| compound | system | functional | remark | energy relative to 0.5 rutile TiO2 + 0.5 rutile SnO2 [meV per formula unit] |
|---|---|---|---|---|
| rutile TiO2–SnO2 with (001) superlattice ordering | period of 2 + 2 cation planes, relaxed to zero stress | DFT (PBEsol) | not checked against measurements | 114.9 |